First-principles data

intermetallic CuAl2 (I4/mcm, No. 140), one N atom captured by the Cu monovacancy, nitrogen absorbed from gaseous N2 at a site bordered by 4 Al, counting the cost of creating the vacancy by moving one Cu to its elemental phase by r2SCAN+rVV10 on rescaled r2SCAN geometries (remark: not checked against measurements) -> energy of solution ΔE_sol (ZPE not included) -0.63 eV, heat of solution with the ZPE correction calculated in r2SCAN -0.61 eV
titanium silicide (Ti5Si3) (P63/mcm, No. 193), Al atom occupying a Ti lattice site (AlTi), most stable of the symmetry-inequivalent sites by r2SCAN (remark: not checked against measurements) -> solution energy of Al relative to bulk Al and bulk Ti 1.23 eV
titanium nitride (Ti2N) (P42/mnm, No. 136), one O atom captured by the Ti monovacancy, O coordinated by 5 Ti and 2 N, vacancy formation energy included, O referenced to O2 gas and removed Ti to elemental Ti by r2SCAN (remark: not checked against measurements) -> energy of solution ΔE_sol (ZPE not included) -0.89 eV, solution energy E_sol including zero-point energy -0.87 eV
W (Im-3m, No. 229), P–vacancy complex, P neighboring 14 W, incl. vacancy formation, μ_P from PH3 with H2 as product by r2SCAN+rVV10 on rescaled r2SCAN geometries (remark: not checked against measurements) -> energy of solution ΔE_sol (ZPE not included) 1.25 eV, heat of solution with the ZPE correction calculated in r2SCAN 1.04 eV
excess Ag atom in non-crystalline Ta50Si20N30, seeded in the largest open-volume sites and relaxed, site-averaged by PBEsol on r2SCAN geometries (remark: not checked against measurements; a learned potential made the glass; the glass settled further at some sites) -> formation energy with μ_Ag = E(bulk Ag) 1.02 eV
Ta (Im-3m, No. 229), Cl–vacancy complex, Cl neighboring 5 Ta, incl. vacancy formation, μ_Cl from HCl with H2 as product by r2SCAN+rVV10 on rescaled r2SCAN geometries (remark: not checked against measurements) -> energy of solution ΔE_sol (ZPE not included) 2.31 eV, heat of solution with the ZPE correction calculated in r2SCAN 2.31 eV
intermetallic Al3Sc (Pm-3m, No. 221), Hf atom occupying an Al lattice site (HfAl) by r2SCAN (remark: not checked against measurements) -> solution energy of Hf relative to bulk Hf and bulk Al 1.24 eV
an extra Mo atom in hydrogenated amorphous silicon nitride (SiN:H) with 20% H, charge 0, mean over cells' lowest sites by HSE06 on r2SCAN geometries (remark: not checked against measurements; the glass is a bond-switching model; the glass settled further in some cells) -> solution energy relative to a free Mo atom -2.37 eV
intermetallic RuAl (Pm-3m, No. 221), Pd atom occupying a Ru lattice site (PdRu) by optB86b-vdW on r2SCAN geometries (remark: not checked against measurements) -> solution energy of Pd relative to bulk Pd and bulk Ru -0.96 eV
TiN (Fm-3m), H trapped at a vacancy of Ti, H next to 1 N, including the vacancy's formation, H taken from H2 gas, removed Ti referred to the pure element by r2SCAN+rVV10 on rescaled r2SCAN geometries (remark: not checked against measurements) -> energy of solution ΔE_sol (ZPE not included) 3.79 eV, heat of solution with the ZPE correction calculated in r2SCAN 3.94 eV
amorphous Ta2O5, one Ar atom, at one cell's lowest site, centred 2.82 Å from the nearest atom of the undisturbed glass, closest contact Ar to O 2.92 Å by r2SCAN+rVV10 (remark: not checked against measurements; a learned potential made the glass) -> solution energy (relative to the free gas, negative if bound) -0.03 eV, change in zero-point energy on dissolution 0.02 eV
tantalum nitride (Ta2N) (P-31m, No. 162), Au atom occupying a Ta lattice site (AuTa), Δμi ≤ 0 and vacancy E_f ≥ 0 as the only bounds on the rich limits, no limits from other compounds by RPBE on r2SCAN geometries (remark: not checked against measurements) -> E_sol(Au), Ta-rich, μ_Au = E_bulk(Au) 3.20 eV, E_sol(Au), N-rich, μ_Au = E_bulk(Au) 2.03 eV
tantalum aluminum carbide (Ta2AlC) (P63/mmc, No. 194), Cu interstitial (Cu_{i}) by optB86b-vdW on r2SCAN geometries (remark: not checked against measurements) -> heat of solution of Cu from bulk copper 0.71 eV
porous OSG low-k dielectric (SiCOH) with Si:CH3 = 3:2 (represented by Si27C18O45H54), one Xe atom, min.-energy site, 1 cell, d(center–nearest atom) = 2.48 Å in pristine glass, min. contact d(Xe···H) = 3.18 Å by r2SCAN+rVV10 (remark: not checked against measurements; the glass is a bond-switching model) -> solution energy (relative to the free gas, negative if bound) -0.26 eV, change in zero-point energy on dissolution 0.01 eV
an extra Ca atom in amorphous SiO2 of ordinary density, built by bond switching, charge 0, mean over cells' lowest sites by r2SCAN (remark: not checked against measurements; the glass is a bond-switching model) -> formation energy with μ_Ca = E(bulk Ca) -0.68 eV, solution energy relative to a free Ca atom -2.79 eV
hafnium nitride (HfN) (Fm-3m, No. 225), Ru atom occupying a N lattice site (RuN) by optB86b-vdW on r2SCAN geometries (remark: not checked against measurements) -> solution energy of Ru relative to bulk Ru and N2 7.47 eV
PtAl2 (Fm-3m), interstitial C, most stable site, C next to 1 Pt and 4 Al, host Pt displaced off the lattice sites, C taken from diamond by r2SCAN+rVV10 on rescaled r2SCAN geometries (remark: not checked against measurements; a lower, broken-up form of the interstitial isn't counted) -> energy of solution ΔE_sol (ZPE not included) 2.78 eV
extra Al atom in amorphous SiOₓ with x = 1.75, q = +1, midgap Fermi level, mean over the most stable site in each supercell by HSE06 on r2SCAN geometries (remark: not checked against measurements; the glass is a bond-switching model) -> solution energy relative to a free Al atom -1.81 eV
amorphous organosilicate dielectric (SiCOH) averaging 0.33 methyl groups per silicon atom (simulated as Si30C10O55H30), one N2 molecule, min.-energy site, 1 cell, d(center–nearest atom) = 2.64 Å in pristine glass, min. contact d(N···H) = 2.83 Å by r2SCAN on r2SCAN+rVV10 geometries (remark: not checked against measurements; the glass is a bond-switching model) -> solution energy (relative to the free gas, negative if bound) -0.04 eV
excess Al atom in non-crystalline Y2Si2O7, q = +3, midgap Fermi level, mean over the most stable site in each supercell by r2SCAN (remark: not checked against measurements; a learned potential made the glass) -> formation energy with μ_Al = E(bulk Al) -3.32 eV, solution energy relative to a free Al atom -6.91 eV
amorphous organosilicate dielectric (SiCOH) containing one -CH3 group per silicon atom (simulated as Si22C22O33H66), one Ne atom, min.-energy site, 1 cell, d(center–nearest atom) = 2.48 Å in pristine glass, min. contact d(Ne···H) = 2.69 Å by PBE0-D3(BJ) on r2SCAN+rVV10 geometries (remark: not checked against measurements; the glass is a bond-switching model) -> solution energy (relative to the free gas, negative if bound) -0.06 eV
SiO2 with an amorphous structure, one H2 molecule, min.-energy site, 1 cell, d(center–nearest atom) = 3.22 Å in pristine glass, min. contact d(H···O) = 2.97 Å by rev-vdW-DF2 on r2SCAN+rVV10 geometries (remark: not checked against measurements; a learned potential made the glass) -> solution energy (relative to the free gas, negative if bound) -0.14 eV
a-C:H with a hydrogen content of 36 at.% (simulation cell C96H54), one CO molecule, min.-energy site, 1 cell, d(center–nearest atom) = 2.08 Å in pristine glass, min. contact d(C···H) = 2.25 Å by r2SCAN+rVV10 (remark: not checked against measurements; the glass is a bond-switching model; for the intact gas, which may also react with the glass) -> solution energy (relative to the free gas, negative if bound) 0.13 eV, change in zero-point energy on dissolution 0.05 eV
Ru (P63/mmc), N trapped at a vacancy, N next to 3 Ru, including the vacancy's formation, N taken from NH3 with release of H2 by r2SCAN+rVV10 on rescaled r2SCAN geometries (remark: not checked against measurements) -> energy of solution ΔE_sol (ZPE not included) 4.39 eV, heat of solution with the ZPE correction calculated in r2SCAN 3.96 eV
an extra In atom in hydrogenated amorphous silicon nitride (SiN:H) with 20% H, charge +3, Fermi level at mid-gap, mean over cells' lowest sites by r2SCAN (remark: not checked against measurements; the glass is a bond-switching model; the guest binds to a flaw of the glass in some cells) -> formation energy with μ_In = E(bulk In) 5.11 eV, solution energy relative to a free In atom 2.72 eV
one excess Be atom in hydrogenated a-SiCN at 39 at.% H, net charge 0, mean of per-cell minimum-energy sites by DD-PBE0 on r2SCAN geometries (remark: not checked against measurements; the glass is a bond-switching model) -> solution energy relative to a free Be atom -3.81 eV
titanium aluminum carbide (Ti2AlC) (P63/mmc, No. 194), Si atom occupying a Ti lattice site (SiTi) by optB86b-vdW on r2SCAN geometries (remark: not checked against measurements) -> solution energy of Si relative to bulk Si and bulk Ti 2.75 eV
one excess Ru atom in hydrogenated a-SiCN at 21 at.% H, q = -1, midgap Fermi level, mean over the most stable site in each supercell by r2SCAN+rVV10 on r2SCAN geometries (remark: not checked against measurements; the glass is a bond-switching model; the guest binds to a flaw of the glass in some cells; the glass settled further in some cells) -> formation energy with μ_Ru = E(bulk Ru) 0.19 eV, solution energy relative to a free Ru atom -6.48 eV
fluorinated silica glass (SiOF) at 7 at.% F (simulated as Si36F8O68), one triplet O2 molecule, min.-energy site, 1 cell, d(center–nearest atom) = 3.02 Å in pristine glass, min. contact d(O···F) = 2.91 Å by r2SCAN on r2SCAN+rVV10 geometries (remark: not checked against measurements; the glass is a bond-switching model; the search can miss sites where the gas takes an electron or reacts) -> solution energy (relative to the free gas, negative if bound) -0.11 eV
an extra Ru atom in silicon-rich hydrogenated amorphous silicon nitride (SiN:H) with 13% H, charge -1, Fermi level at mid-gap, mean over cells' lowest sites by r2SCAN (remark: not checked against measurements; the glass is a bond-switching model) -> formation energy with μ_Ru = E(bulk Ru) 1.49 eV, solution energy relative to a free Ru atom -4.78 eV
excess Mo atom in non-crystalline AlN, net charge 0, mean of per-cell minimum-energy sites by PBEsol on r2SCAN geometries (remark: not checked against measurements; a learned potential made the glass; charge or spin leaves the guest in some cells) -> formation energy with μ_Mo = E(bulk Mo) 3.52 eV, solution energy relative to a free Mo atom -3.60 eV
an extra Ga atom in amorphous SiO2, charge +3, Fermi level at mid-gap, mean over cells' lowest sites by PBEsol on r2SCAN geometries (remark: not checked against measurements; a learned potential made the glass) -> formation energy with μ_Ga = E(bulk Ga) 6.32 eV, solution energy relative to a free Ga atom 3.25 eV